DFT results

Formula & Space group & Functional & Energy of formation [eV per atom] \\
\hline
Au$_{13}$Ga$_2$ & No. 157 & r²SCAN & -0.03 \\
NaSr$_5$GdMg$_5$O$_{12}$ & No. 11 & r²SCAN & -2.87 \\
PbIn16Se7S16 & Cmm2 & HSEsol & -0.59 \\
NaCa$_6$GdF$_{16}$ & No. 187 & r2SCAN0 & -4.07 \\
AuBO3 & P21/m & r2SCAN+rVV10 & -1.24 \\
Zr6Au3C4 & R-3m & GGA-PBEsol & -0.78 \\
KSc$_2$W$_6$Si$_6$N$_{18}$ & No. 12 & r²SCAN & -1.13 \\
CaV17B36 & P6/mmm & r²SCAN & -0.73 \\
GaMoO$_3$ & No. 148 & r2SCAN+U & -2.03 \\
SrNdCoSi & No. 129 & r2SCAN+rVV10 & -0.45 \\
Ca$_5$Sn$_2$As$_6$ & No. 10 & r²SCAN & -1.03 \\
Na2CdSiSe4 & Pc & r²SCAN & -0.93 \\
VWHg & No. 57 & r²SCAN & 0.25 \\
CaCuP & No. 194 & r2SCAN+rVV10 & -1.00 \\
Si$_7$N$_8$ & No. 44 & r²SCAN & -0.99 \\
W$_3$Rh$_2$SiC & No. 227 & r²SCAN & -0.22 \\